DFT results

the junction between La₀.₅Y₀.₅ScO₃ and LaScO₃ on a (001) SrSnO₃ substrate was studied in a dielectric-dependent hybrid with spin–orbit coupling (remark: this method failed a lab check: barrier for electrons), where its electron barrier from La₀.₅Y₀.₅ScO₃ into LaScO₃ equals -0.053 eV. Within r2SCAN+rVV10, Cr(110) on CaF2(111) (fluorite structure) is found to have a metal–substrate distance of 1.83 angstrom. Within r2SCAN, Nb₃Ta deposited on a-HfO₂ (remark: a learned potential made the glass) is found to have a Φ_m,vac (separated metal slab) of 3.828 eV and a W_sep (unrelaxed) of 3.345 J/m². Within r2SCAN, Ni₃Sn₄ on top of β-Ga₂O₃(001) is found to have an interface energy of 1.41 J/m².